Calculated properties

CoPb2 (space group I4/mcm), at the lattice parameters of CoSn2 by PBEsol → lowest ω_opt(Γ) (< 0 if imaginary) 91.79 1/cm
CdB2PbO6 (space group R-3), +2.4% biaxial (10-10) strain at constant perpendicular cell length by PBEsol → lowest ω_opt(Γ) (< 0 if imaginary) 104.8 1/cm, relative permittivity εr (electronic contribution, averaged over directions) 4.873, orientationally averaged refractive index in the long-wavelength limit 2.208